Simulation summary

With HSE06, we obtain for trigonal Th2N3H [#156] a calculated VBM–CBM gap of 2.50 eV.
Calculations on olivine MnFeSiO4 with r2SCAN+U yield a phonon mean free path at 50% cumulative lattice thermal conductivity at 300 K (BTE, r2SCAN+U) of 16.1 nm and a relative weight of four-phonon processes in the scattering of heat-conducting phonons at 300 K (r2SCAN+U Boltzmann transport) of 10.0 %.
Calculations on orthorhombic silver magnesium gallium selenide (AgMg2GaSe4) [#31] with r2SCAN+rVV10 yield a rigidity modulus of 17 GPa and an elastic modulus of 45 GPa.
Calculations on the (110) surface of monoclinic As16S17 [#3] with r2SCAN+rVV10 yield a surface energy per unit area of 0.14 J m-2.
Calculations on orthorhombic lanthanum nickel germanide (La3Ni4Ge4) [#71] with isotropic Eliashberg theory in r2SCAN yield an isotropic Eliashberg T_c (r2SCAN) of 2.4 K.
Calculations on TeSe [P1] with Boltzmann equation in r2SCAN+rVV10 yield a fractional contribution of intermode tunnelling to κ_ph at T = 300 K from the phonon Boltzmann equation in r2SCAN of 4.50 %, a highest-to-lowest directional ratio of lattice thermal conductivity κ_l at 300 K obtained by solving the BTE with r2SCAN force constants of 2.73, a minimum principal component of κ_ph(300 K) from the BTE at the r²SCAN level of 0.93 W m-1 K-1, an average phonon broadening relative to mode frequency at 300 K from the BTE with the r2SCAN functional of 2.43 % and a mean κ_lat at T = 300 K obtained by solving the phonon Boltzmann equation with r2SCAN force constants of 1.59 W m-1 K-1.
With a fit to the RPA's screening (on r2SCAN's bands), we obtain for AgInS2 [Pna21] a range-separation parameter μ of 1.22 Å⁻¹.
Calculations on rhombohedral Mg13Ir3 intermetallic [#167] with r2SCAN yield a formation enthalpy of -0.26 eV/atom.
With r2SCAN, we obtain for tetragonal NbNi5Cu2 intermetallic [#139] a formation enthalpy of 0.06 eV/atom.
Calculations on hexagonal niobium nitride (Nb5N6) [#193] with r2SCAN yield a B_0 of 288 GPa.
With r2SCAN, we obtain for tetragonal ZnGa2GeN4 [#121] a BTE-calculated LTC along the a axis at 300 K using r2SCAN of 84.71 W m-1 K-1, a r2SCAN lattice thermal conductivity κ_L in the b direction at 300 K from the phonon Boltzmann equation of 84.71 W m-1 K-1, a c-axis lattice thermal conductivity at 300 K from the Boltzmann transport equation with r2SCAN of 88.58 W m-1 K-1, a thermal-conductivity-weighted median phonon mean free path at 300 K from r2SCAN BTE calculations of 330.3 nm, an isotopically pure average lattice thermal conductivity at 300 K (r2SCAN, BTE) of 95.37 W m-1 K-1 and a fractional four-phonon contribution to the inverse lifetime of heat-carrying phonons at 300 K from Boltzmann transport theory at the r2SCAN level of 3.3 %.
With r2SCAN, we obtain for orthorhombic Bi2SiO5 [#36] a total magnetic moment per atom of 0.00 μB per atom.
Calculations on La3HfPd12 [Im-3m] with r2SCAN yield a rigidity modulus of 54 GPa and an elastic modulus of 142 GPa.
With r2SCAN+rVV10, we obtain for In2Sn5Bi2 [C2/m] a width of the photon-energy interval showing hyperbolic behaviour of 0.00 eV, a C* of 1, a CIELAB L* of 91.8, a CIELAB red–green component of 0.00, a b* component in CIE L*a*b* color space of -1 and a minimum principal-axis plasma energy ħω_p,min of 5.39 eV.
Calculations on Pt7Sb [Fm-3m] with Eliashberg theory (on r2SCAN's linear response, with PBEsol's spin-orbit correction) yield a linear specific heat coefficient γ_el (r2SCAN, incl. any SOC correction) of 33.68 mJ/(mol K²), a T_c (anisotropic Eliashberg, r2SCAN, any SOC correction included) of 1.7 K, a λ_ep (r2SCAN, with any SOC correction) of 0.61, a T_c (iso. Eliashberg, r2SCAN, incl. any SOC correction) of 1.3 K, a r2SCAN London penetration depth λ_L in the clean limit, including any SOC correction of 79 nm and an intrinsic coherence length ξ_0 (r²SCAN, SOC-corrected where applicable) of 153 nm.
Calculations on Li5BiS4 [Immm] with r2SCAN+D4 yield a total magnetic moment per atom of 0.00 μB per atom.
Calculations on orthorhombic barium zinc silicide (Ba2Zn3Si) [#69] with r2SCAN yield a formation enthalpy of -0.32 eV/atom.
Calculations on hexagonal erbium manganese telluride (Er6MnTe2) [#189] with r2SCAN, from the optical spectrum yield an intraband plasma energy ħω_p of 1.80 eV.
Calculations on Sc4SeS5 [C2/m] with r2SCAN+rVV10 yield an atomic volume of 21.8 Å³ per atom.
Calculations on rhombohedral yttrium zirconium nitride (Y2Zr2N3) [#166] with r2SCAN yield a D_calc of 6.19 g cm⁻³, an energy relative to competing phases of 97 meV per atom, a cohesive energy of 6.47 eV/atom and an electronic density of states at the Fermi level N(E_F) of 0.42 per eV per atom.
Calculations on layered perovskite Sr2VO4 with r2SCAN (remark: the magnetic order is undecided) yield a largest atom-resolved magnetic moment of 0.79 μB, a μ_0M_s of 0.13 T, a spin polarization ratio at the Fermi energy (absolute value) of 100 % and an energy gain of the FM state over the most stable alternative spin configuration of 0.0 meV per magnetic atom.
Calculations on hexagonal gallium titanium nitride (GaTi4N3) [#194] with a learned potential, quasi-harmonic to first order, on a structure that the potential relaxed and DFT didn't yield an orientationally averaged coefficient of linear thermal expansion α at 300 K from a machine-learned interatomic potential of 6.9 10⁻⁶/K, an average linear CTE (300–1000 K, MLIP) of 8.3 10⁻⁶/K, a Grüneisen γ (300 K, ML potential) of 1.55, a (∂P/∂T)_V at 300 K from a machine-learned interatomic potential of 4.35 MPa/K, an a-axis CTE at 300 K (MLIP) of 6.9 10⁻⁶/K and a linear thermal expansion coefficient along the b axis at 300 K from a machine-learned potential of 6.9 10⁻⁶/K.
With r2SCAN, we obtain for tetragonal barium strontium molybdenum oxide (BaSrMo2O6) [#123] a total magnetic moment per atom of 0.00 μB per atom.
Calculations on trigonal calcium scandium oxide (Ca2ScO3) [#164] with r2SCAN, for the best-conducting or the mean polarisation yield a threshold energy for interband transitions to give ε″ = 1 (most conductive or averaged polarisation) of 0.93 eV and an energy ħω_pl of the lowest plasma resonance (highest-conductivity or mean polarisation) of 2.46 eV.